formula & case & method & remark & result \\
\hline
isolated neutral Ti–Hf diatomic system & lowest electronic state found, classical scattering by the repulsive part of the potential, by centre-of-mass energy & scalar-relativistic PBE0 & not checked against measurements & σ_m at 100 eV 4.01 Å²; σ_m at 300 eV 2.57 Å²; σ_m at 1000 eV 1.45 Å²; σ_m at 3000 eV 0.777 Å² \\
isolated neutral Si–V diatomic system & lowest electronic state found, classical scattering by the repulsive part of the potential, by centre-of-mass energy & scalar-relativistic LDA & not checked against measurements & σ_m at 100 eV 3.02 Å²; σ_m at 300 eV 1.80 Å²; σ_m at 1000 eV 0.811 Å²; σ_m at 3000 eV 0.364 Å² \\
isolated neutral Ar–Ti diatomic system & lowest electronic state found, classical scattering by the repulsive part of the potential, by centre-of-mass energy & scalar-relativistic LDA & not checked against measurements & σ_m at 100 eV 3.38 Å²; σ_m at 300 eV 1.94 Å²; σ_m at 1000 eV 0.935 Å²; σ_m at 3000 eV 0.419 Å² \\
an isolated pair of neutral Na and Se atoms & lowest electronic state found, classical scattering by the repulsive part of the potential, by centre-of-mass energy & scalar-relativistic LDA & not checked against measurements & σ_m at 100 eV 2.92 Å²; σ_m at 300 eV 1.73 Å²; σ_m at 1000 eV 0.854 Å²; σ_m at 3000 eV 0.388 Å² \\
an isolated pair of neutral Na and S atoms & lowest electronic state found, classical scattering by the repulsive part of the potential, by centre-of-mass energy & scalar-relativistic ωB97M-V & not checked against measurements & σ_m at 100 eV 2.45 Å²; σ_m at 300 eV 1.36 Å²; σ_m at 1000 eV 0.622 Å²; σ_m at 3000 eV 0.245 Å² \\
isolated neutral Li–Ca diatomic system & lowest electronic state found, classical scattering by the repulsive part of the potential, by centre-of-mass energy & scalar-relativistic Hartree-Fock & not checked against measurements & σ_m at 100 eV 1.78 Å²; σ_m at 300 eV 0.774 Å²; σ_m at 1000 eV 0.290 Å²; σ_m at 3000 eV 0.0965 Å² \\
isolated neutral Ar–Pt diatomic system & lowest electronic state found, classical scattering by the repulsive part of the potential, by centre-of-mass energy & scalar-relativistic CCSD(T) & not checked against measurements & σ_m at 100 eV 4.20 Å²; σ_m at 300 eV 2.66 Å²; σ_m at 1000 eV 1.47 Å²; σ_m at 3000 eV 0.761 Å² \\
isolated neutral O–Mg diatomic system & lowest electronic state found, classical scattering by the repulsive part of the potential, by centre-of-mass energy & scalar-relativistic LDA & not checked against measurements & σ_m at 100 eV 1.82 Å²; σ_m at 300 eV 0.917 Å²; σ_m at 1000 eV 0.399 Å²; σ_m at 3000 eV 0.152 Å² \\
an isolated pair of neutral Co and W atoms & lowest electronic state found, classical scattering by the repulsive part of the potential, by centre-of-mass energy & scalar-relativistic PBE0 & not checked against measurements & σ_m at 100 eV 3.89 Å²; σ_m at 300 eV 2.60 Å²; σ_m at 1000 eV 1.54 Å²; σ_m at 3000 eV 0.867 Å² \\
isolated neutral C–Cd diatomic system & lowest electronic state found, classical scattering by the repulsive part of the potential, by centre-of-mass energy & scalar-relativistic MP2 & not checked against measurements & σ_m at 100 eV 2.59 Å²; σ_m at 300 eV 1.50 Å²; σ_m at 1000 eV 0.735 Å²; σ_m at 3000 eV 0.320 Å² \\
an isolated pair of neutral Kr and Cs atoms & lowest electronic state found, classical scattering by the repulsive part of the potential, by centre-of-mass energy & scalar-relativistic r2SCAN & not checked against measurements & σ_m at 100 eV 6.11 Å²; σ_m at 300 eV 3.57 Å²; σ_m at 1000 eV 1.87 Å²; σ_m at 3000 eV 0.978 Å² \\
isolated neutral Br–Ru diatomic system & lowest electronic state found, classical scattering by the repulsive part of the potential, by centre-of-mass energy & scalar-relativistic Hartree-Fock & not checked against measurements & σ_m at 100 eV 4.66 Å²; σ_m at 300 eV 2.98 Å²; σ_m at 1000 eV 1.61 Å²; σ_m at 3000 eV 0.844 Å² \\
isolated neutral Rb–Re diatomic system & lowest electronic state found, classical scattering by the repulsive part of the potential, by centre-of-mass energy & scalar-relativistic r2SCAN & not checked against measurements & σ_m at 100 eV 5.05 Å²; σ_m at 300 eV 3.25 Å²; σ_m at 1000 eV 1.84 Å²; σ_m at 3000 eV 1.02 Å² \\
isolated neutral O–Lu diatomic system & lowest electronic state found, classical scattering by the repulsive part of the potential, by centre-of-mass energy & scalar-relativistic CCSD(T) & not checked against measurements & σ_m at 100 eV 2.67 Å²; σ_m at 300 eV 1.69 Å²; σ_m at 1000 eV 0.892 Å²; σ_m at 3000 eV 0.434 Å² \\
an isolated pair of neutral Cd and I atoms & lowest electronic state found, classical scattering by the repulsive part of the potential, by centre-of-mass energy & scalar-relativistic CCSD(T) & not checked against measurements & σ_m at 100 eV 5.54 Å² \\
isolated neutral Cl–La diatomic system & lowest electronic state found, classical scattering by the repulsive part of the potential, by centre-of-mass energy & scalar-relativistic Hartree-Fock & not checked against measurements & σ_m at 100 eV 4.92 Å²; σ_m at 300 eV 2.91 Å²; σ_m at 1000 eV 1.41 Å²; σ_m at 3000 eV 0.683 Å² \\